Calculated properties

| Compound | Space group | Method | min. Si–1NN distance [Å] | Longest Si–neighbour distance in the first coordination sphere [Å] |
|---|---|---|---|---|
| W3GeSi5 | Cm | DFT (PBEsol) | 2.587 | 2.664 |
| Ti4Si3Ge | P2/m | DFT (PBEsol) | 2.577 | 2.981 |
| SiC (carborundum) | No. 8 | DFT (PBE) | 1.848 | 2.003 |
| GaGeSiO6 | No. 3 | DFT (LDA) | 1.603 | 1.613 |
| ordered Ge0.5Si0.5O2 | No. 5 | DFT (r2SCAN) | 1.611 | 1.620 |
| Ti4CoNi3Si4 | No. 6 | DFT (PBE) | 2.284 | 2.643 |
| MgSiO3 (magnesium metasilicate) | No. 12 | DFT (LDA) | 1.592 | 1.697 |
| ordered Ge0.25Si0.75 | No. 10 | DFT (r2SCAN) | 2.346 | 2.394 |
| HfZrTi2Si4 | No. 6 | DFT (PBEsol) | 2.417 | 2.850 |
| GeSi2N4 | No. 6 | DFT (PBEsol) | 1.723 | 1.763 |
| W2MoSi6 | No. 12 | DFT (r2SCAN) | 2.575 | 2.632 |
| SiCO4 | No. 3 | DFT (PBEsol) | 1.608 | 1.642 |